Calculated properties

crystal & space group & case & method & remark & result \\
\hline
InAl3AsBi3(010) surface & Cm & 4.4 Å film & HSE & - & electron affinity (EA) 3.32 eV \\
In5AlTeSe3S2 & - & nanosheet & LDA & doubtful: it includes the strain energy of another functional's geometry & alloy formation energy referenced to the corresponding In6TeSe3S2 and Al6TeSe3S2 sheets -9.637 meV/atom \\
NiWO4 & P2/c & (001) surface, 9.9 Å film & LAK & doubtful: it includes the strain energy of another functional's geometry & E_surf 1.29 J m⁻² \\
ZnSiN2 & R3m & - & GGA-PBE & doubtful & mean high-frequency relative permittivity 6.368 \\
ZrHf2Se6 & P-31m & nanosheet, 1 layer & LDA & - & calculated direct band gap 1.215 eV \\
SnSi2Ge3 & P3m1 & Ga_Si center (site 2 of 2), 1 in 8 & GGA-PBEsol & doubtful: it includes the strain energy of another functional's geometry & substitution energy E_sub -0.17 eV \\
GaBAl2N2P2 & Pm & - & GGA-PBEsol & - & B0 142 GPa \\
wurtzite AlAs & - & V_Al (q = 0) center, 36-atom cell & GGA-PBEsol & - & mean outward relaxation of the nearest neighbours around the defect -0.174 Å; maximum displacement of a host atom from its unrelaxed position 0.327 Å \\
PtTiSi(010) surface & Pnma & 7.6 Å film & GGA-PBEsol & - & E_vac − EF 4.46 eV \\
InSc5N6 & P2/m & In_Sc (q = 0) center (site 2 of 3), 24-atom cell & HSE & - & calculated largest gap near EF 1.803 eV; calculated gap between the highest occupied and lowest unoccupied levels 1.803 eV \\
AlGaN2 & P3m1 & (11-20) surface, 4.8 Å film & PET-MAD-S 1.6 (machine-learned potential) & - & E_surf 2.25 J m⁻² \\
ordered Sb2Se1.5Te1.5 & P2/m & - & rev-vdW-DF2 & - & V/N 30.0 Å³/atom \\